- CoPtIr2Si4 (Pm): DFT (PBEsol) average of the 10 shortest interatomic distances from the Ir site 2.616 Å